Q: What does r²SCAN give for monoclinic ZnTiAs2O6 (space group Cm) (remark: signs depend on the cell's orientation)?
A: The piezoelectric coefficient e31 is -0.69 C/m2, the piezoelectric coefficient e32 is -0.68 C/m2, the piezoelectric coefficient e33 is -0.58 C/m2 and the piezoelectric coefficient e35 is -0.09 C/m2.